{"formula": "Se₂Y", "sg": "P4/nmm", "xc": "vdW-DF-cx", "ρ [g/cm³]": 6.11, "density of states at the Fermi level [per eV per atom]": 0.16}
{"formula": "S₃Sc₂ (0 0 1)", "sg": "Immm", "xc": "DFT (r2SCAN)", "γ_surf [J m⁻²]": 0.48}
{"formula": "F₆FeRb", "sg": "R3̄", "xc": "r2SCAN+U", "ρ [g/cm³]": 3.58, "signed distance to the hull of all other phases (positive above) [meV atom⁻¹]": -70}
{"formula": "MoW₅ (1 1 3)", "sg": "Cmmm", "xc": "r2SCAN+rVV10", "γ_surf [J m⁻²]": 3.83}
{"formula": "Th3P4", "sg": "I-43d", "xc": "DFT (r2SCAN)", "ρ [g/cm³]": 8.35, "signed distance to the hull of all other phases (positive above) [meV atom⁻¹]": -97, "cohesive energy [eV atom⁻¹]": 6.11, "experimental value": "density 8.59 g/cm³ (given as specific gravity)"}
{"formula": "LiCaZn3Al4", "sg": "P4/mmm", "case": "(111) surface", "xc": "DFT (PBEsol)", "vacuum work function [eV]": 3.72}
{"formula": "Al₃Ca", "sg": "Pm3̄m", "xc": "r2SCAN, for the best-conducting or the mean polarisation", "remark": "above a zero of ε1 at 1.02 eV that is too damped to count", "energy of the first plasmon for the polarisation of highest conductivity or averaged over polarisations [eV]": 14.12}
{"formula": "CGeNb₂Sc", "sg": "Cmcm", "xc": "DFT (PBEsol)", "rigidity modulus [GPa]": 103, "Young's modulus [GPa]": 260}